Computed values

ZnCuAgGeTe₄ in #82
functional: DFT-PBEsol
density of states N(E) averaged over approximately EF ± 0.4 eV: 0.199 states/eV per atom

vacancy-ordered double perovskite PdRb₂Br₆, (110) surface plane, film thickness 7.3 Å
functional: DFT-HSE06
conduction band minimum below the vacuum level: 5.2 eV

BeP₂ in #92
functional: DFT-HSE06
enthalpy of formation: -0.4 eV atom⁻¹

Ta8Co in I4/mmm
functional: TM
calculated energy band gap: 0.0 eV

Sn₂Pd₄Ca₃ in #12
functional: DFT-r2SCAN
remark: doubtful
density of states N(E) averaged over approximately EF ± 0.2 eV: 0.410 states/eV per atom

CrTlO₂Cl₂ in #25
functional: DFT-r2SCAN
highest spin magnetic moment among all atomic sites: 2.915 μB

MgGeO₃ ilmenite, Co_Mg defect, 25% Co-doped
functional: DFT-r2SCAN
total spin magnetic moment of the cell: 3 μB
highest spin magnetic moment among all atomic sites: 2.611 μB

MnRhSb in F-43m, (110) surface, 4.2 Å film
functional: WC
remark: doubtful: it includes the strain energy of another functional's geometry
surface energy: 1.4 J/m²

BiGaTe₂ in #166
functional: DFT-r2SCAN
enthalpy of formation: -0.2 eV atom⁻¹

Hf3Ti3C2N4 in P4mm
functional: DFT-HSE06
density of states N(E) averaged over approximately EF ± 0.4 eV: 0.227 states/eV per atom

In₃PAs₂ in #44
functional: SevenNet-0 (machine-learned potential)
remark: without LO-TO splitting
highest Γ-point phonon frequency: 288 cm-1

AlYC in #63, (110) surface plane, film thickness 6.5 Å
functional: HISS
work function Φ: 3.2 eV

Hf₂MgO₅ in #63, (001) surface plane, film thickness 5.2 Å
functional: HSE06@PBE
calculated energy band gap: 4.8 eV

CoSc₅ in #12, (100) surface plane, film thickness 10.1 Å
functional: DFT-r2SCAN
work function Φ: 3.2 eV

NbK₂FrO₄ in #121, (100) surface plane, film thickness 6.5 Å
functional: DFT-HSE06
calculated energy band gap: 4.3 eV

Ta₇HfC₈ in #10, Hf_Ta⁰ defect (site 1 of 5), 32-atom supercell, referenced to the pure elements
functional: r2SCAN+SOC
formation energy: -1.0 eV

BiSb3Se4Te2, As substituting for Te (next to 1 Bi and 5 Sb) in a sheet, 1 in 4
functional: DFT-PBEsol
work function Φ: 5.5 eV

Li₂NaKS₂ in #99, V_Li⁰ defect, 24-atom supercell, referenced to the pure elements
functional: DFT-HSE06
remark: doubtful: it includes the strain energy of another functional's geometry
formation energy: 3.6 eV

NiNb₂Ge₂ in #12, (100) surface plane, film thickness 8.6 Å
functional: DFT-r2SCAN
work function Φ: 4.3 eV

NiGe in #129
functional: DFT-PBEsol
density of states N(E) averaged over approximately EF ± 0.4 eV: 0.339 states/eV per atom

ZnCd₃S₃Se in #8, (010) surface plane, film thickness 10.2 Å
functional: DFT-r2SCAN
ionization potential (IP): 6.2 eV

AlYSi in #189, (101̄0) surface plane, film thickness 12.1 Å
functional: DFT-HSE06
density of states N(E) averaged over approximately EF ± 0.2 eV: 0.487 states/eV per atom

AlLi₅S₄ in #11
functional: DFT-r2SCAN
lattice parameter a: 6.228 angstrom
unit-cell parameter b: 7.789 angstrom
length of lattice vector c: 6.864 angstrom

PtCaRa₂O₆ in #225, Ra_Ca⁰ defect, cell size N_atoms = 40
functional: DFT-r2SCAN
density of states N(E) averaged over approximately EF ± 0.4 eV: 0.661 states/eV per atom

GaCo₂Fe in #225, (110) surface plane, film thickness 4.0 Å
functional: DFT-HSE06
net magnetic moment μ: 1.7 μB per atom

Co₃V in #194, (0001) surface plane, film thickness 12.0 Å
functional: DFT-PBEsol
remark: doubtful
density of states N(E) averaged over approximately EF ± 0.2 eV: 1.000 states/eV per atom
spin polarisation near the Fermi level: -29.45 %
highest spin magnetic moment among all atomic sites: 1.186 μB

Mn3WO6 in R-3
functional: DFT-PBEsol
remark: not the ground state
calculated largest Eg near the Fermi energy: 0.305 eV
calculated ε(lowest unoccupied) − ε(highest occupied): 0.305 eV

Cu₂Ti in #63, (010) surface plane, film thickness 11.3 Å
functional: HSEsol
remark: doubtful: it includes the strain energy of another functional's geometry
surface energy: 2.0 J/m²

fcc Pd, W_Pd defect, 1 in every 27 substituted
functional: DFT-HSE06
density of states N(E) averaged over approximately EF ± 0.4 eV: 1.046 states/eV per atom

Si₂Te, V_Si⁰ defect (next to 2 Si and 2 Te) in a sheet, 24-atom supercell, Si-rich conditions
functional: optB86b-vdW
remark: doubtful: it includes the strain energy of another functional's geometry
formation energy: 0.8 eV

La3TiAlS7 in P63, Br substituting for S (site 3 of 3), 1 in 14
functional: r2SCAN+rVV10
remark: doubtful: it includes the strain energy of another functional's geometry
ΔE_sub: 0.5 eV

rhombohedral double perovskite TaBiBa₂O₆, Te_Bi defect, 1 in every 4 substituted
functional: DFT-HSE06
calculated ε(lowest unoccupied) − ε(highest occupied): 1.726 eV
total spin magnetic moment of the cell: 1 μB
highest spin magnetic moment among all atomic sites: 0.133 μB